According to r2SCAN with HSE06 band edges, an oxygen-on-arsenic substitution in ordered GaSb₀.₁₂₅As₀.₈₇₅ (F4̄3m, cubic) (24g site at (0.0, 0.25, 0.25), under growth conditions most favorable to the defect) has a defect formation energy ΔHD,q (q = +1, EF = EV) of 2.07 eV, a defect formation energy ΔHD,q (q = 0, EF = EV) of 2.59 eV and a defect formation energy ΔHD,q (q = -1, EF = EV) of 2.83 eV.
According to DFT-HSE06, interstitial H in Rb4Mg3H10 (Cmce) has a transition level (-/+) above Ev of 2.71 eV and a transition level (-/+) below Ec of 1.75 eV.
According to r2SCAN+rVV10 with HSE06 band edges, interstitial H in HgCdSeS (R3m) (in the growth that favours it most) has a midgap formation energy of 0.77 eV.
At the DFT-r2SCAN level, a random alloy of Nb3Te0.5Ga0.5 (Pm-3n) shows a mean atomic volume of 18 Å³ per atom.
At the DFT-r2SCAN level, a SrCuV₂O₇(101) slab (Pnma, orthorhombic) (terminated by 2 O over Cu (out of CuV), V (out of CuV), 2 O and 2 O) shows a surface relaxation Δz of the outer O atoms (relative to the slab center, outward positive) of -0.19 Å.
At the r2SCAN with HSE06 band edges level, interstitial fluorine in SrMgF₄ (Cmc2₁, orthorhombic) shows an emission bandwidth at 300 K for electron capture by a center of charge 0 of 1.00 eV.
At the DFT-r2SCAN level, an AuRuF₆(112̄0) slab (R3̄, rhombohedral) (terminated by F over F, F and AuRu) shows a m_loc of the uppermost Ru sites of 1.55 Bohr magnetons.
At the r2SCAN+rVV10 with HSE06 band edges level, Sn on In's site in In2Te3 (I41md) (in the growth that favours it most) shows a midgap formation energy of 0.76 eV.